Relaxed structures from a DFT study of these cases:
- HfCl4 adsorbed on a full inhibitor layer of (dimethylamino)trimethylsilane (bound by SiMe3(NMe2) → SiC5H14N* + H*; 2.7 per nm²) on bare CoSi2(111), ending in a Si-Co-Si trilayer
- the reaction HfCl4 → HfCl3* + Cl* at a full inhibitor layer of (dimethylamino)trimethylsilane (bound by SiMe3(NMe2) → SiC5H14N* + H*; 2.7 per nm²) on bare CoSi2(111), ending in a Si-Co-Si trilayer
- the reaction HfCl4 → HfCl3* + Cl* at a full inhibitor layer of (dimethylamino)trimethylsilane (bound by SiMe3(NMe2) → SiC5H14N* + H*; 2.7 per nm²), less one molecule per cell, on bare CoSi2(111), ending in a Si-Co-Si trilayer

They can include metastable forms and reference structures, such as a clean host or a free molecule. Learned potentials proposed many of the starting structures, and made any amorphous part.

A slab (C15Cl4Co27H45HfN3Si57), relaxed in r2SCAN+rVV10 with the first 27 atoms held:
152
Lattice="11.2586 0 0 -5.6293 9.7502 0 0 0 32.5" pbc="T T F"
Si 0 0 6
Si 3.753 0 6
Si 7.506 0 6
Si -1.876 3.25 6
Si 1.876 3.25 6
Si 5.629 3.25 6
Si -3.753 6.5 6
Si 0 6.5 6
Si 3.753 6.5 6
Co 0 2.167 6.766
Co 3.753 2.167 6.766
Co 7.506 2.167 6.766
Co -1.876 5.417 6.766
Co 1.876 5.417 6.766
Co 5.629 5.417 6.766
Co -3.753 8.667 6.766
Co 0 8.667 6.766
Co 3.753 8.667 6.766
Si 1.876 1.083 7.532
Si 5.629 1.083 7.532
Si 9.382 1.083 7.532
Si 0 4.333 7.532
Si 3.753 4.333 7.532
Si 7.506 4.333 7.532
Si -1.876 7.583 7.532
Si 1.876 7.583 7.532
Si 5.629 7.583 7.532
Si -0.001 2.169 9.034
Si 3.751 2.181 9.042
Si 7.519 2.165 9.039
Si -1.853 5.406 9.039
Si 1.882 5.415 9.044
Si -3.75 8.678 9.046
Si 0.015 8.666 9.045
Si 3.74 8.66 9.027
Si 5.628 5.428 9.05
Co 5.638 1.098 9.839
Co 9.387 1.066 9.825
Co 0.016 4.33 9.849
Co 7.524 4.334 9.833
Co -1.859 7.568 9.845
Co 1.873 7.573 9.848
Co 5.624 7.604 9.832
Co 1.881 1.102 9.859
Co 3.758 4.336 9.868
Si 3.765 0.003 10.524
Si 7.5 6.499 10.547
Si 0.007 0.017 10.642
Si -1.862 3.24 10.595
Si 5.634 3.26 10.597
Si 3.751 6.5 10.626
Si 1.882 9.741 10.617
Si 1.888 3.266 10.662
Si 0.015 6.481 10.656
Si 5.633 1.102 12.14
Si 9.369 1.094 12.088
Si 0.016 4.328 12.143
Si 7.54 4.323 12.126
Si -1.855 7.522 12.139
Si 1.853 7.535 12.144
Si 5.619 7.634 12.099
Si 1.889 1.13 12.16
Si 3.705 4.361 12.202
Co -3.759 6.516 12.811
Co -1.874 9.707 12.77
Co -1.852 3.251 12.875
Co 5.631 3.261 12.878
Co 3.768 6.547 12.938
Co 1.88 9.732 12.91
Co -0.005 0.039 12.965
Co 1.87 3.289 13.013
Co -0.013 6.45 13.026
Si 5.648 5.428 13.403
Si -3.773 8.677 13.442
Si 0.005 8.666 13.44
Si 7.524 2.156 13.525
Si -0.018 2.176 13.567
Si 3.765 8.716 13.553
Si 3.776 2.137 13.663
Si -1.941 5.375 13.732
Si 1.96 5.467 13.818
H 1.327 2.97 14.447
H 3.708 7.24 14.38
H -0.489 6.183 14.461
H 4.575 0.725 15.542
C 3.777 1.483 15.529
H 7.814 4.552 15.504
C -2.731 5.394 15.549
H 2.821 0.953 15.581
H -3.312 6.312 15.602
H 4.741 5.763 15.744
C 2.064 5.564 15.802
H -0.542 3.882 15.907
H 5.609 3.463 15.999
H 0.617 8.967 16.042
H 8.871 0.148 16.139
H 2.403 4.561 16.095
H 1.025 5.68 16.121
N 2.907 6.571 16.404
N 3.911 2.393 16.638
H 0.858 2.082 16.681
N -1.847 5.327 16.685
C 4.257 6.119 16.667
C 5.281 2.822 16.829
C -1.154 4.06 16.801
H -0.046 7.514 16.797
H 5.977 1.967 16.864
H -1.84 3.201 16.881
H -2.397 8.363 17.045
C 0.616 8.368 16.957
H 4.869 6.936 17.057
H -4.04 7.716 17.089
H 4.525 9.21 17.135
C 3.454 9.424 17.101
H 1.303 0.463 17.209
H 4.275 5.291 17.382
Si 2.373 7.923 17.373
C 1.261 1.508 17.52
H -0.489 4.063 17.667
C -3.106 7.792 17.652
H 5.383 3.381 17.759
H 0.196 8.986 17.756
H 8.875 0.412 17.883
Si 2.914 2.179 18.062
Si -2.452 6.109 18.132
H 6.543 5.13 18.18
H 0.542 1.576 18.341
H 2.121 4.533 18.341
H -3.322 8.37 18.553
H 4.064 0.096 18.837
C 7.382 5.149 18.878
C 2.653 3.803 18.953
H -0.237 6.812 19.019
H 7.65 4.116 19.115
C 2.537 7.479 19.196
C 3.774 1.046 19.287
H 3.588 4.259 19.289
C -1.083 6.236 19.393
H 1.977 6.593 19.495
H 3.585 7.309 19.458
H 4.68 1.521 19.675
H -0.715 5.256 19.703
H 2.054 3.614 19.85
H 7.032 5.624 19.8
H 2.151 8.316 19.791
H 3.129 0.826 20.144
H -1.458 6.739 20.289
Cl 5.563 9.224 20.445
Cl 7.801 1.272 20.576
Hf 9.361 0.024 21.742
Cl 2.81 7.957 22.815
Cl 10.153 1.402 23.4

A slab (C15Cl4Co27H45HfN3Si57), relaxed in r2SCAN+rVV10 with the first 27 atoms held:
152
Lattice="11.2586 0 0 -5.6293 9.7502 0 0 0 32.5" pbc="T T F"
Si 0 0 6
Si 3.753 0 6
Si 7.506 0 6
Si -1.876 3.25 6
Si 1.876 3.25 6
Si 5.629 3.25 6
Si -3.753 6.5 6
Si 0 6.5 6
Si 3.753 6.5 6
Co 0 2.167 6.766
Co 3.753 2.167 6.766
Co 7.506 2.167 6.766
Co -1.876 5.417 6.766
Co 1.876 5.417 6.766
Co 5.629 5.417 6.766
Co -3.753 8.667 6.766
Co 0 8.667 6.766
Co 3.753 8.667 6.766
Si 1.876 1.083 7.532
Si 5.629 1.083 7.532
Si 9.382 1.083 7.532
Si 0 4.333 7.532
Si 3.753 4.333 7.532
Si 7.506 4.333 7.532
Si -1.876 7.583 7.532
Si 1.876 7.583 7.532
Si 5.629 7.583 7.532
Si -0.002 2.168 9.032
Si 3.75 2.181 9.042
Si 7.519 2.165 9.038
Si -1.854 5.406 9.038
Si 1.88 5.414 9.042
Si 5.627 5.428 9.05
Si -3.75 8.678 9.046
Si 0.014 8.664 9.044
Si 3.738 8.659 9.026
Co 5.638 1.097 9.839
Co 9.386 1.065 9.824
Co 0.014 4.33 9.847
Co 7.522 4.334 9.831
Co -1.86 7.567 9.848
Co 1.872 7.571 9.849
Co 5.623 7.605 9.833
Co 1.88 1.103 9.863
Co 3.756 4.336 9.869
Si 3.765 0.003 10.525
Si 0.007 0.017 10.644
Si -1.864 3.239 10.593
Si 5.633 3.258 10.59
Si 3.751 6.5 10.629
Si 7.499 6.499 10.551
Si 1.881 9.74 10.618
Si 1.886 3.267 10.666
Si 0.015 6.479 10.66
Si 5.632 1.098 12.14
Si 9.367 1.089 12.085
Si 0.006 4.324 12.135
Si 7.539 4.323 12.124
Si -1.854 7.519 12.143
Si 1.853 7.533 12.144
Si 5.621 7.634 12.098
Si 1.887 1.135 12.165
Si 3.7 4.362 12.205
Co -3.76 6.515 12.816
Co -1.875 9.705 12.771
Co -1.856 3.244 12.871
Co 5.63 3.259 12.867
Co 3.769 6.55 12.941
Co 1.877 9.728 12.909
Co -0.006 0.039 12.966
Co 1.86 3.298 13.019
Co -0.01 6.441 13.033
Si 5.644 5.426 13.398
Si -3.775 8.678 13.446
Si 0.004 8.661 13.444
Si 7.521 2.152 13.524
Si -0.022 2.175 13.57
Si 3.764 8.717 13.553
Si 3.771 2.141 13.66
Si -1.94 5.368 13.727
Si 1.967 5.474 13.834
H 3.704 7.237 14.381
H 1.313 2.99 14.452
H -0.486 6.166 14.465
C 3.771 1.511 15.531
H 7.82 4.505 15.486
C -2.743 5.361 15.54
H 4.563 0.745 15.552
H 2.813 0.988 15.592
H -3.345 6.267 15.599
C 2.082 5.578 15.817
H 4.742 5.776 15.754
H -0.534 3.87 15.917
H 5.613 3.484 15.954
H 8.948 0.107 16.112
H 2.439 4.581 16.106
H 1.043 5.676 16.143
H 0.611 9.003 16.08
N 2.914 6.6 16.413
N 3.917 2.434 16.63
H 0.891 2.108 16.691
N -1.862 5.303 16.677
C 4.271 6.167 16.67
C 5.29 2.863 16.802
C -1.156 4.047 16.806
H -0.024 7.504 16.764
H 5.985 2.008 16.852
H -1.833 3.18 16.888
H -2.275 8.334 16.903
H 4.884 7.003 17.017
H -3.956 7.806 17.025
C 0.612 8.368 16.971
C 3.436 9.453 17.121
H 1.313 0.5 17.273
H 4.502 9.283 17.291
H 4.308 5.368 17.418
Si 2.372 7.942 17.398
C 1.283 1.555 17.548
C -3.001 7.843 17.557
H 5.4 3.446 17.717
H -0.5 4.064 17.678
H 8.748 0.481 17.822
H 0.159 8.939 17.787
Si 2.943 2.232 18.07
H 6.485 5.3 18.129
Si -2.45 6.141 18.095
H 2.142 4.585 18.347
H 0.554 1.665 18.357
H -3.149 8.475 18.433
C 7.32 5.274 18.833
H 4.099 0.156 18.851
C 2.682 3.858 18.956
H -0.182 6.645 18.982
H 7.528 4.228 19.072
C 2.541 7.509 19.221
C 3.817 1.11 19.296
H 3.617 4.319 19.284
C -1.097 6.205 19.378
H 1.928 6.661 19.528
H 3.579 7.264 19.462
H 4.729 1.59 19.662
H -0.857 5.213 19.769
H 6.991 5.768 19.753
H 2.252 8.368 19.836
H 2.09 3.67 19.858
Cl 9.373 2.139 20.129
H 3.189 0.902 20.167
H -1.421 6.817 20.224
Cl 5.956 8.794 20.245
Hf 10.664 0.768 21.458
Cl 1.116 2.022 22.349
Cl 3.742 9.661 23.153

A slab (C15Co27H45N3Si57), relaxed in r2SCAN+rVV10 with the first 27 atoms held:
147
Lattice="11.2586 0 0 -5.6293 9.7502 0 0 0 27.5" pbc="T T F"
Si 0 0 6
Si 3.753 0 6
Si 7.506 0 6
Si -1.876 3.25 6
Si 1.876 3.25 6
Si 5.629 3.25 6
Si -3.753 6.5 6
Si 0 6.5 6
Si 3.753 6.5 6
Co 0 2.167 6.766
Co 3.753 2.167 6.766
Co 7.506 2.167 6.766
Co -1.876 5.417 6.766
Co 1.876 5.417 6.766
Co 5.629 5.417 6.766
Co -3.753 8.667 6.766
Co 0 8.667 6.766
Co 3.753 8.667 6.766
Si 1.876 1.083 7.532
Si 5.629 1.083 7.532
Si 9.382 1.083 7.532
Si 0 4.333 7.532
Si 3.753 4.333 7.532
Si 7.506 4.333 7.532
Si -1.876 7.583 7.532
Si 1.876 7.583 7.532
Si 5.629 7.583 7.532
Si -0.002 2.168 9.033
Si 3.75 2.181 9.041
Si 7.519 2.164 9.038
Si -1.855 5.405 9.04
Si 1.88 5.414 9.044
Si -3.751 8.677 9.046
Si 0.014 8.664 9.045
Si 3.738 8.659 9.026
Si 5.626 5.428 9.05
Co 5.638 1.096 9.838
Co 9.386 1.065 9.825
Co 0.012 4.33 9.846
Co 7.521 4.332 9.832
Co -1.86 7.567 9.848
Co 1.873 7.572 9.848
Co 5.623 7.604 9.832
Co 1.88 1.102 9.861
Co 3.755 4.336 9.869
Si 3.765 0.004 10.52
Si 7.499 6.498 10.548
Si 0.007 0.016 10.642
Si -1.865 3.239 10.593
Si 5.632 3.258 10.592
Si 3.751 6.5 10.627
Si 1.882 9.739 10.618
Si 1.884 3.267 10.663
Si 0.016 6.479 10.658
Si 5.632 1.097 12.14
Si 9.367 1.091 12.087
Si 0.008 4.325 12.137
Si 7.537 4.322 12.126
Si -1.853 7.515 12.144
Si 1.854 7.533 12.144
Si 5.62 7.633 12.098
Si 1.887 1.132 12.162
Si 3.7 4.362 12.204
Co -3.761 6.514 12.813
Co -1.875 9.702 12.765
Co -1.857 3.247 12.873
Co 5.628 3.258 12.87
Co 3.77 6.549 12.939
Co 1.878 9.729 12.911
Co -0.007 0.037 12.965
Co 1.861 3.296 13.015
Co -0.009 6.441 13.031
Si 5.646 5.425 13.403
Si -3.775 8.675 13.443
Si 0.006 8.661 13.443
Si 7.52 2.155 13.527
Si -0.02 2.174 13.564
Si 3.764 8.715 13.557
Si 3.768 2.136 13.654
Si -1.941 5.374 13.73
Si 1.966 5.471 13.829
H 3.709 7.235 14.381
H 1.324 2.986 14.451
H -0.474 6.169 14.465
H 4.555 0.731 15.543
C 3.752 1.485 15.516
H 7.798 4.562 15.491
C -2.721 5.382 15.549
H 2.8 0.949 15.558
H -3.275 6.317 15.625
C 2.093 5.572 15.81
H 4.739 5.768 15.769
H -0.519 3.842 15.867
H 5.55 3.482 15.965
H 8.743 0.196 16.13
H 2.47 4.581 16.095
H 1.055 5.65 16.144
H 0.522 8.94 16.115
N 2.91 6.608 16.402
N 3.865 2.402 16.622
H 0.791 1.97 16.739
N -1.832 5.264 16.678
C 4.27 6.187 16.672
C 5.227 2.858 16.81
H 9.411 3.132 16.78
C -1.152 3.987 16.753
H -0.051 7.423 16.812
H 5.938 2.016 16.871
H 4.881 7.037 16.987
C 0.564 8.305 17.004
H 4.434 9.322 17.12
C 3.354 9.486 17.092
H 1.361 0.375 17.216
H -3.996 7.646 17.213
H -2.352 8.286 17.151
H 4.311 5.414 17.448
Si 2.348 7.939 17.394
C 1.261 1.409 17.551
H -0.509 3.948 17.634
H 5.314 3.444 17.724
C -3.049 7.702 17.757
H 0.115 8.862 17.831
H 8.749 0.464 17.877
Si 2.888 2.167 18.056
Si -2.401 5.997 18.161
H 2.013 4.495 18.31
H 6.559 5.094 18.252
H 0.569 1.415 18.398
H -3.242 8.256 18.68
H 4.077 0.121 18.86
C 2.576 3.792 18.926
C 7.437 5.022 18.899
H 7.681 3.963 19.018
H -0.089 6.452 18.963
H 3.499 4.286 19.24
C 2.586 7.511 19.209
C 3.792 1.081 19.291
C -1.001 6.04 19.394
H 3.65 7.405 19.438
H 2.095 6.583 19.506
H 4.704 1.574 19.642
H 1.995 3.601 19.834
H -0.771 5.046 19.785
H 2.196 8.315 19.84
H 7.155 5.412 19.881
H 3.171 0.883 20.169
H -1.276 6.667 20.246

A slab (C15Cl4Co27H45HfN3Si57), relaxed in r2SCAN+rVV10 with the first 27 atoms held:
152
Lattice="11.2586 0 0 -5.6293 9.7502 0 0 0 32.5" pbc="T T F"
Si 0 0 6
Si 3.753 0 6
Si 7.506 0 6
Si -1.876 3.25 6
Si 1.876 3.25 6
Si 5.629 3.25 6
Si -3.753 6.5 6
Si 0 6.5 6
Si 3.753 6.5 6
Co 0 2.167 6.766
Co 3.753 2.167 6.766
Co 7.506 2.167 6.766
Co -1.876 5.417 6.766
Co 1.876 5.417 6.766
Co 5.629 5.417 6.766
Co -3.753 8.667 6.766
Co 0 8.667 6.766
Co 3.753 8.667 6.766
Si 1.876 1.083 7.532
Si 5.629 1.083 7.532
Si 9.382 1.083 7.532
Si 0 4.333 7.532
Si 3.753 4.333 7.532
Si 7.506 4.333 7.532
Si -1.876 7.583 7.532
Si 1.876 7.583 7.532
Si 5.629 7.583 7.532
Si 7.525 2.143 9.049
Si 0.024 2.165 9.028
Si 3.729 2.152 9.042
Si -1.839 5.433 9.05
Si 1.877 5.411 9.036
Si 5.623 5.445 9.047
Si -3.746 8.677 9.036
Si 0.015 8.651 9.032
Si 3.744 8.662 9.012
Co 9.411 1.066 9.82
Co 0.02 4.331 9.846
Co 7.529 4.338 9.839
Co 1.888 7.567 9.83
Co 5.611 7.611 9.847
Co 1.88 1.072 9.886
Co 5.618 1.059 9.851
Co 3.753 4.335 9.854
Co -1.853 7.6 9.868
Si 5.627 3.238 10.444
Si -3.75 6.52 10.514
Si 0.011 0.012 10.643
Si -1.845 3.243 10.578
Si 1.884 3.257 10.641
Si 0.017 6.486 10.641
Si 3.749 6.492 10.631
Si 1.892 9.739 10.574
Si 3.747 0.003 10.684
Si 5.606 1.071 12.149
Si 9.403 1.079 12.074
Si 1.902 7.532 12.093
Si 5.586 7.644 12.109
Si 1.888 1.099 12.168
Si 0.031 4.386 12.159
Si 3.692 4.352 12.187
Si 7.611 4.381 12.163
Si -1.822 7.574 12.152
Co 5.678 3.288 12.671
Co -3.754 6.561 12.769
Co 1.881 9.726 12.846
Co -1.834 3.249 12.857
Co 3.73 0.005 13.036
Co 1.876 3.254 12.962
Co 0.028 6.499 12.986
Co 3.753 6.514 12.987
Co 11.227 0.02 13.16
Si 5.672 5.439 13.345
Si 7.537 2.154 13.359
Si -0.001 2.208 13.543
Si -3.815 8.65 13.454
Si 0.101 8.634 13.548
Si 3.686 8.676 13.561
Si 3.853 2.254 13.656
Si -1.909 5.424 13.74
Si 1.927 5.402 13.823
H 1.364 2.973 14.39
H 0.071 7.081 14.409
H 3.652 7.213 14.425
Cl -1.197 9.295 15.186
H 6.737 2.051 15.357
H 3.902 3.724 15.499
H 7.669 5.288 15.467
C 3.979 2.633 15.591
C -2.559 5.673 15.589
Hf 11.014 0.095 15.704
H -0.49 3.965 15.706
H -2.663 6.755 15.705
H 6.338 3.723 15.787
C 1.797 5.405 15.812
H 4.531 5.757 15.824
H 3.019 2.271 15.956
H 0.75 5.671 15.985
H 9.301 3.077 16.09
H 1.904 4.345 16.087
C 6.321 2.698 16.178
N 5.01 2.277 16.537
C -1.264 3.843 16.471
N 2.642 6.248 16.623
Cl 8.917 0.374 16.686
Cl 6.475 8.049 16.694
N -1.895 5.106 16.752
C 3.993 5.766 16.784
H 0.917 8.772 16.842
Cl 0.939 1.744 16.857
H 7.027 2.615 17.002
H -0.251 7.458 17.094
H 4.041 4.754 17.199
H 6.402 5.398 17.288
H -0.787 3.455 17.362
H 4.535 6.429 17.449
C 0.559 8.03 17.556
H -1.935 9.266 17.623
Si 1.915 6.895 18.091
Si 4.651 1.789 18.197
C 6.765 5.142 18.28
C 3.558 0.292 18.369
H 2.504 0.558 18.394
Si -2.626 5.221 18.361
H 0.135 8.556 18.411
H 6.947 0.813 18.54
H 6.374 4.158 18.526
H 0.58 4.848 18.524
H 2.79 3.354 18.59
H 3.903 8.362 18.635
H -2.817 7.637 18.795
H 9.005 2.815 18.972
H 6.327 5.86 18.979
C 6.259 1.452 19.093
C 3.706 3.107 19.129
C 1.167 5.535 19.138
C 3.212 7.709 19.165
H 4.258 4.03 19.308
C -2.276 6.812 19.254
H -1.226 7.083 19.315
H -1.833 9.601 19.341
H 6.796 2.357 19.375
C -2.04 3.789 19.418
H -0.976 3.824 19.657
H 1.93 4.96 19.66
H 3.794 6.952 19.698
H 0.499 5.954 19.894
H 2.703 8.315 19.92
H 6.004 0.933 20.021
H 3.402 2.695 20.097
H -2.663 6.704 20.273
H 8.672 3.842 20.365

A slab (C15Co27H45N3Si57), relaxed in r2SCAN+rVV10 with the first 27 atoms held:
147
Lattice="11.2586 0 0 -5.6293 9.7502 0 0 0 27.5" pbc="T T F"
Si 0 0 6
Si 3.753 0 6
Si 7.506 0 6
Si -1.876 3.25 6
Si 1.876 3.25 6
Si 5.629 3.25 6
Si -3.753 6.5 6
Si 0 6.5 6
Si 3.753 6.5 6
Co 0 2.167 6.766
Co 3.753 2.167 6.766
Co 7.506 2.167 6.766
Co -1.876 5.417 6.766
Co 1.876 5.417 6.766
Co 5.629 5.417 6.766
Co -3.753 8.667 6.766
Co 0 8.667 6.766
Co 3.753 8.667 6.766
Si 1.876 1.083 7.532
Si 5.629 1.083 7.532
Si 9.382 1.083 7.532
Si 0 4.333 7.532
Si 3.753 4.333 7.532
Si 7.506 4.333 7.532
Si -1.876 7.583 7.532
Si 1.876 7.583 7.532
Si 5.629 7.583 7.532
Si 0.008 2.164 9.037
Si 3.75 2.174 9.045
Si 7.518 2.16 9.043
Si -1.852 5.424 9.039
Si 1.879 5.42 9.048
Si -3.749 8.676 9.043
Si 0.012 8.662 9.037
Si 3.739 8.653 9.027
Si 5.625 5.436 9.05
Co 5.634 1.084 9.842
Co 9.391 1.06 9.822
Co 7.524 4.341 9.826
Co -1.86 7.577 9.84
Co 5.621 7.601 9.832
Co 1.886 1.094 9.857
Co 0.01 4.334 9.852
Co 3.756 4.341 9.863
Co 1.872 7.574 9.857
Si -1.864 3.237 10.546
Si 5.632 3.253 10.547
Si 0.015 0.01 10.642
Si 1.886 3.265 10.642
Si -3.755 6.51 10.563
Si 3.751 6.502 10.646
Si -1.871 9.747 10.58
Si 1.884 9.735 10.626
Si 0.008 6.489 10.656
Si 5.637 1.093 12.136
Si 9.374 1.056 12.081
Si 7.552 4.353 12.124
Si -1.865 7.57 12.124
Si 5.629 7.627 12.104
Si 1.908 1.112 12.153
Si 0.002 4.39 12.166
Si 3.707 4.358 12.206
Si 1.865 7.554 12.159
Co -1.851 3.223 12.806
Co 5.645 3.271 12.81
Co -3.752 6.53 12.832
Co -1.855 9.728 12.854
Co 1.883 9.725 12.929
Co 0.003 0.018 12.964
Co 1.853 3.302 12.961
Co -0.03 6.492 13.006
Co 3.771 6.539 12.966
Si 7.515 2.156 13.434
Si 5.666 5.431 13.416
Si 0.006 2.154 13.476
Si -3.754 8.678 13.512
Si 0.003 8.684 13.545
Si 3.788 2.149 13.641
Si 3.771 8.705 13.585
Si -1.927 5.364 13.668
Si 1.924 5.462 13.807
H 1.207 3.012 14.378
H -0.178 7.18 14.416
H 3.772 7.194 14.425
H 7.758 4.677 15.428
H -1.211 2.846 15.498
H 2.504 1.579 15.604
C 3.443 2.144 15.566
H 4.417 4.978 15.562
C -2.534 5.199 15.55
H 6.241 1.737 15.712
H 3.177 3.198 15.72
C 1.875 5.677 15.797
H -2.76 6.232 15.831
H 0.983 6.28 15.979
H 2.152 9.402 16.067
H 1.662 4.671 16.193
H 5.718 3.272 16.41
N 3.021 6.277 16.426
C 5.682 2.183 16.546
H 8.629 2.663 16.509
C -1.639 3.147 16.469
C 4.159 5.402 16.543
N 4.336 1.655 16.591
N -1.708 4.584 16.56
H 0.745 8.589 16.735
H 5.039 8.601 16.68
H 5.037 5.948 16.891
C 1.759 8.917 16.965
H -3.202 9.08 17.03
H -1.539 7.568 17.143
H 3.981 4.559 17.225
H -1.007 2.738 17.258
H 1.274 0.612 17.375
H 6.217 1.936 17.464
Si 2.935 7.606 17.556
C 4.626 8.388 17.671
H 1.686 9.68 17.745
C 2.155 0.093 17.761
Si 3.55 1.29 18.104
H 7.01 5.961 18.055
C -1.253 7.06 18.067
H -0.165 7.092 18.132
H 2.125 3.331 18.178
Si -1.858 5.304 18.151
H 5.352 7.785 18.22
H 4.542 9.343 18.198
H 7.165 4.292 18.608
C 7.603 5.292 18.684
H -3.782 9.336 18.679
C 2.765 2.805 18.893
H -1.653 7.644 18.898
H -0.252 9.539 18.927
H 0.193 4.204 19.013
C 4.806 0.628 19.321
H 3.507 3.517 19.262
H 1.544 6.386 19.252
C 2.467 6.969 19.261
C -0.83 4.337 19.369
H 5.507 1.409 19.629
H -1.245 3.351 19.587
H 3.255 6.316 19.645
H 2.136 2.516 19.741
H 7.491 5.629 19.718
H 2.338 7.787 19.975
H 4.289 0.29 20.223
H -0.778 4.887 20.313

A slab (C10Co27H30N2Si56), relaxed in r2SCAN+rVV10 with the first 27 atoms held:
125
Lattice="11.2586 0 0 -5.6293 9.7502 0 0 0 27.5" pbc="T T F"
Si 0 0 6
Si 3.753 0 6
Si 7.506 0 6
Si -1.876 3.25 6
Si 1.876 3.25 6
Si 5.629 3.25 6
Si -3.753 6.5 6
Si 0 6.5 6
Si 3.753 6.5 6
Co 0 2.167 6.766
Co 3.753 2.167 6.766
Co 7.506 2.167 6.766
Co -1.876 5.417 6.766
Co 1.876 5.417 6.766
Co 5.629 5.417 6.766
Co -3.753 8.667 6.766
Co 0 8.667 6.766
Co 3.753 8.667 6.766
Si 1.876 1.083 7.532
Si 5.629 1.083 7.532
Si 9.382 1.083 7.532
Si 0 4.333 7.532
Si 3.753 4.333 7.532
Si 7.506 4.333 7.532
Si -1.876 7.583 7.532
Si 1.876 7.583 7.532
Si 5.629 7.583 7.532
Si -0.007 2.165 9.03
Si 3.749 2.174 9.045
Si 7.515 2.169 9.035
Si -1.867 5.401 9.037
Si 1.887 5.415 9.05
Si 5.633 5.42 9.046
Si -3.773 8.669 9.041
Si 0.009 8.666 9.046
Si 3.755 8.673 9.029
Co 1.865 1.087 9.838
Co 5.639 1.085 9.848
Co 9.379 1.083 9.84
Co 0.013 4.325 9.845
Co 7.523 4.33 9.836
Co -1.883 7.573 9.822
Co 5.616 7.588 9.843
Co 3.759 4.335 9.872
Co 1.888 7.586 9.861
Si 3.749 -0.001 10.54
Si 7.514 0.003 10.642
Si 11.253 0.003 10.645
Si -1.862 3.247 10.64
Si 1.889 3.251 10.639
Si 5.637 3.256 10.595
Si 0.005 6.493 10.553
Si 7.495 6.497 10.608
Si 3.752 6.491 10.657
Si 1.867 1.081 12.124
Si 5.634 1.102 12.15
Si 9.374 1.102 12.108
Si 0.04 4.316 12.146
Si 7.535 4.325 12.115
Si -1.897 7.566 12.105
Si 5.617 7.6 12.117
Si 3.716 4.346 12.21
Si 1.895 7.579 12.163
Co -0.013 6.499 12.82
Co -1.89 9.73 12.795
Co 5.642 3.269 12.871
Co 7.496 6.506 12.911
Co 7.514 0.006 12.953
Co 11.249 0.011 12.957
Co 1.888 3.216 12.97
Co -1.842 3.255 12.951
Co 3.752 6.511 13.006
Si -0.016 8.668 13.45
Si -1.897 5.419 13.51
Si 5.66 5.426 13.496
Si -3.768 8.664 13.508
Si -0.008 2.148 13.591
Si 3.795 2.139 13.646
Si 7.523 2.191 13.565
Si 3.771 8.703 13.584
Si 1.824 5.429 13.705
H 1.43 2.802 14.402
H 3.799 7.173 14.43
H 5.059 1.203 15.57
C 4.042 1.628 15.559
H 3.332 0.811 15.698
H 5.072 4.108 15.711
H 0.787 4.422 15.703
C 1.521 5.23 15.667
H -1.922 7.392 15.704
H 2.078 8.011 15.767
H 2.494 4.801 15.962
H -1.446 4.332 16.374
N 1.128 6.284 16.542
N 3.849 2.632 16.557
H -1.027 8.624 16.595
H 0.692 2.14 16.682
C 4.937 3.573 16.665
C 2.068 7.377 16.663
C -1.543 7.664 16.691
H 1.406 0.536 16.821
H 3.088 7.001 16.822
H 5.899 3.08 16.874
C 1.25 1.48 17.35
H -2.406 7.81 17.349
H 4.738 4.311 17.443
C -1.199 4.685 17.378
Si -0.393 6.367 17.397
H 1.808 8.014 17.51
Si 2.838 2.26 17.942
H -0.57 3.932 17.858
H -2.137 4.74 17.939
H 0.61 1.263 18.21
H 2.108 4.63 18.248
H 3.963 0.128 18.556
C 2.499 3.834 18.885
C 3.73 1.061 19.073
C -0.047 6.868 19.17
H 0.298 7.901 19.255
H 4.669 1.486 19.435
H 3.389 4.208 19.396
H 0.698 6.223 19.64
H 1.75 3.63 19.657
H -0.971 6.795 19.751
H 3.121 0.812 19.946
